Calculated properties

We ran PBEsol on HSE06 geometries on the Al_Si–Cr_i complex in diamond cubic Si (Fd-3m, cubic) (charge 0, spin 5/2, about C3v symmetry, nucleus: Si with 4 Si at 2.32 to 2.36 Å, 4.83 Å from the atom with the most spin, mean of 3 alike) and found that its ∫(ρ↑ − ρ↓) dV over the atom's Voronoi cell is 0.026 electrons.
We ran DD-PBE0 on HSE06 geometries on Y_Hf in monoclinic HfO2 (charge +1, spin 1, about C1 symmetry, nucleus: Y with 7 O at 2.17 to 2.36 Å, part of the defect, 2.36 Å from the atom with the most spin) (remark: a lower, rearranged state exists) and found that its ∫(ρ↑ − ρ↓) dV over the atom's Voronoi cell is -0.002 electrons.
We ran DD-PBE0 on HSE06 geometries on B on C's site next to interstitial O in 4H-SiC (P63mc) (4H polytype, charge 0, spin 1/2, on the hexagonal site of C, about Cs symmetry, nucleus: Si with 1 O at 1.63 Å and 3 C at 1.85 Å, 2.68 Å from the atom with the most spin) (remark: this charge is never the stable one) and found that its ∫(ρ↑ − ρ↓) dV over the atom's Voronoi cell is 0.018 electrons.
When As_Si in β-Si3N4 (charge 0, spin 1/2, about Cs symmetry, nucleus: Si with 4 N at 1.73 Å, 3.13 Å from the atom with the most spin) is calculated with PBEsol on HSE06 geometries (remark: this charge is never the stable one), the ∫(ρ↑ − ρ↓) dV over the atom's Voronoi cell is 0.009 electrons.
We ran PBEsol on HSE06 geometries on the F_O–V_N complex in sinoite (Si2N2O) (charge -1, spin 1/2, about C1 symmetry, nucleus: Si with 1 O at 1.66 Å, 2 N at 1.78 to 1.81 Å and 1 Si at 2.52 Å, 3.01 Å from the atom with the most spin) and found that its ∫(ρ↑ − ρ↓) dV over the atom's Voronoi cell is 0.132 electrons.
We ran HSE06 hybrid DFT on Ir_Si in alpha-quartz SiO2 (P3221, trigonal) (charge 0, spin 3/2, about C1 symmetry, nucleus: Si with 4 O at 1.61 to 1.62 Å, 3.18 Å from the atom with the most spin) and found that its ∫(ρ↑ − ρ↓) dV over the atom's Voronoi cell is 0.008 electrons, its s-orbital spin population in the atom's PAW sphere is 0.001 electrons, its atomic p spin population ρ_p (PAW sphere) is 0.002 electrons and its d-orbital spin population in the atom's PAW sphere is 0.004 electrons.
We ran r2SCAN on HSE06 geometries on O_C in diamond (C) (charge -1, spin 1/2, about Cs symmetry, nucleus: C with 4 C at 1.49 to 1.55 Å, 1.49 Å from the atom with the most spin) and found that its ∫(ρ↑ − ρ↓) dV over the atom's Voronoi cell is -0.007 electrons.
When Sn_Al in corundum (Al2O3) (charge 0, spin 1/2, about C3 symmetry, nucleus: Sn with 6 O at 2.07 to 2.21 Å, part of the defect and with the most spin) is calculated with PBEsol on HSE06 geometries (remark: this charge is never the stable one), the ∫(ρ↑ − ρ↓) dV over the atom's Voronoi cell is 0.365 electrons.